pristine Al(111), Pt atom (in C3H9Pt; bonded to 3 C, and to 4 Al of the surface) of reacted Pt(MeCp)Me3 (split into C3H9Pt (on Al) and C6H7 (on Al)), surface coverage 0.91 nm⁻² / r²SCAN ΔSCF on r²SCAN+rVV10 geometries (remark: not checked against measurements; other products may be lower; less sure for a transition metal in a compound) / core-level Pt 4f7/2 binding-energy shift (relative to Pt bonded to 8 C in gaseous Pt(MeCp)Me3, after adding the adsorbate-free surface's work function) -2.03 eV / initial-state part of the Pt 4f7/2 shift (relative to Pt bonded to 8 C in gaseous Pt(MeCp)Me3, after adding the adsorbate-free surface's work function) 0.62 eV / final-state (screening) part of the Pt 4f7/2 shift (relative to Pt bonded to 8 C in gaseous Pt(MeCp)Me3, after adding the adsorbate-free surface's work function) -2.65 eV